| Compound | Space group | measured | Method | Result |
|---|---|---|---|---|
| Ag8CuHg4Ge3O16 | P1 | - | r2SCAN | D_calc 7.96 g/cm^3; E_compound − E_competing phases 98 meV atom⁻¹; cohesive energy per atom 3.32 eV/atom; DOS at EF 0.32 per eV per atom |
| Ho3ScO6 | R-3 | - | r2SCAN | D_calc 7.63 g/cm^3; E_compound − E_competing phases -7 meV atom⁻¹ |
| Cs2AuZn2 | P3m1 | - | rev-vdW-DF2 | D_calc 4.93 g/cm^3; E_compound − E_competing phases 25 meV atom⁻¹; DOS at EF 0.56 per eV per atom |
| Mg4Zr | C2/m | - | r2SCAN | D_calc 2.78 g/cm^3; E_compound − E_competing phases 37 meV atom⁻¹; cohesive energy per atom 2.48 eV/atom; DOS at EF 0.56 per eV per atom |
| CaMnC | P42/nnm | - | r²SCAN+rVV10 | D_calc 3.43 g/cm^3; E_compound − E_competing phases 210 meV atom⁻¹; cohesive energy per atom 4.42 eV/atom; DOS at EF 0.36 per eV per atom |
| Ca3LaPd4 | Amm2 | - | r2SCAN | D_calc 5.96 g/cm^3; E_compound − E_competing phases -18 meV atom⁻¹; cohesive energy per atom 4.07 eV/atom; DOS at EF 0.39 per eV per atom |
| HfTi2C3 | Immm | - | PBEsol | D_calc 8.01 g/cm^3; E_compound − E_competing phases 50 meV atom⁻¹; DOS at EF 0.15 per eV per atom |
| Nb7Mo | P-6m2 | - | r2SCAN | D_calc 8.51 g/cm^3; E_compound − E_competing phases 373 meV atom⁻¹; cohesive energy per atom 6.00 eV/atom; DOS at EF 1.32 per eV per atom |
| RhNb9S20 | P-1 | - | r²SCAN+rVV10 | D_calc 4.46 g/cm^3; E_compound − E_competing phases 46 meV atom⁻¹; cohesive energy per atom 5.40 eV/atom; DOS at EF 0.32 per eV per atom |
| Cu3FeS4 | I-42m | Cu3FeS4 (idaite): density 4.2 g/cm³ (specific gravity) | r2SCAN | D_calc 4.41 g/cm^3; E_compound − E_competing phases 5 meV atom⁻¹; cohesive energy per atom 3.93 eV/atom; DOS at EF 0.47 per eV per atom |
| RuIn2 | Fm-3m | - | r2SCAN | D_calc 8.68 g/cm^3; E_compound − E_competing phases 248 meV atom⁻¹; cohesive energy per atom 3.67 eV/atom; DOS at EF 0.51 per eV per atom |
| La6Ir3Sn | P21/m | - | r²SCAN+rVV10 | D_calc 8.46 g/cm^3; E_compound − E_competing phases 35 meV atom⁻¹; cohesive energy per atom 5.90 eV/atom; DOS at EF 0.69 per eV per atom |